Computed values

Formula, Space group, Functional, Result
hexagonal Hf₉Mo₄Fe, "P6₃/mmc, #194", "r2SCAN, from the Fermi surface", direction-averaged plasma frequency 2.07 eV
cubic TiV₂O₇, "Pa3̄, #205", r²SCAN, crystallographic density D_x 2.77 g/cm^3; energy relative to the most stable decomposition products -18 meV/atom; cohesive energy E_c 6.14 eV/atom
(112̄0)-oriented hexagonal MgTa₂N₃ surface, "P6₃/mcm, #193", r²SCAN, E_vac − E_F 3.5 eV
triclinic Al₂Si₄O₁₀(O₂), "P1̄, #2", r2SCAN+rVV10, crystallographic density D_x 2.77 g/cm^3; energy relative to the most stable decomposition products 82 meV/atom; cohesive energy E_c 6.29 eV/atom